Calculated properties

| Compound | Case | Theory | Remark | Bond dissociation energy at 0 K [eV] |
|---|---|---|---|---|
| gas-phase dissociation PMe2(tBu) → PMe2 + tBu | - | ωB97M-V//ωB97X-D3(BJ) | not checked against measurements | 2.82 |
| gas-phase bond fission of ReO2Cl3 yielding ReO2Cl2 + Cl | - | CCSD(T)//ωB97X-D3(BJ) | not checked against measurements; some of this molecule's thresholds have a large triples correction | 1.98 |
| the gas-phase dissociation Ti(CH2Ph)Cl3 → TiCl3 + CH2Ph | - | r²SCAN-D4//ωB97X-D3(BJ) | not checked against measurements | 1.91 |
| gas-phase dissociation NiH(iPr-amd) → Ni(iPr-amd) + H | iPr-amd: N,N'-diisopropylacetamidinato | B2GP-PLYP-D3(BJ)//ωB97X-D3(BJ) | not checked against measurements | 2.05 |
| gas-phase dissociation B(CH2tBu)Cl2 → BCl2 + CH2tBu | - | CCSD(T)//ωB97X-D3(BJ) | not checked against measurements | 4.40 |
| gas-phase dissociation ZrCl3(hmds) → ZrCl2(hmds) + Cl | hmds: bis(trimethylsilyl)amido | r²SCAN-D4//ωB97X-D3(BJ) | not checked against measurements | 5.00 |
| gas-phase dissociation SbCl2(OtBu) → SbCl(OtBu) + Cl | - | r²SCAN-D4//ωB97X-D3(BJ) | not checked against measurements | 3.52 |
| gas-phase dissociation Cr(CO)4(CNMe) → Cr(CO)4 + CNMe | CNMe: methyl isocyanide | r²SCAN-D4//ωB97X-D3(BJ) | not checked against measurements | 2.03 |
| gas-phase dissociation AsH(NEt2)2 → As(NEt2)2 + H | - | B2GP-PLYP-D3(BJ)//ωB97X-D3(BJ) | not checked against measurements | 2.74 |
| gas-phase dissociation SnF(hmds) → Sn(hmds) + F | hmds: bis(trimethylsilyl)amido | PBE0-D3(BJ)//ωB97X-D3(BJ) | not checked against measurements | 5.11 |
| gas-phase dissociation NiMe2(tmeda) → NiMe(tmeda) + CH3 | tmeda: tetramethylethylenediamine | B2GP-PLYP-D3(BJ)//ωB97X-D3(BJ) | not checked against measurements | 1.74 |
| gas-phase dissociation Mg(OH)(hfac) → Mg(OH) + hfac | hfac: hexafluoroacetylacetonato | B2GP-PLYP-D3(BJ)//ωB97X-D3(BJ) | not checked against measurements | 5.53 |
| isolated-molecule dissociation SnF(hmds) → SnF + hmds | hmds: bis(trimethylsilyl)amido | B2GP-PLYP-D3(BJ)//ωB97X-D3(BJ) | not checked against measurements | 3.77 |
| gas-phase dissociation PdF(hfac) → Pd(hfac) + F | hfac: hexafluoroacetylacetonato | r²SCAN-D4//ωB97X-D3(BJ) | not checked against measurements | 3.53 |
| gas-phase dissociation MoO2(OiPr) → MoO(OiPr) + O | - | CCSD(T)//ωB97X-D3(BJ) | not checked against measurements; some of this molecule's thresholds have a large triples correction | 6.45 |
| gas-phase dissociation AsH2(hmds) → AsH(hmds) + H | hmds: bis(trimethylsilyl)amido | PBE0-D3(BJ)//ωB97X-D3(BJ) | not checked against measurements | 2.74 |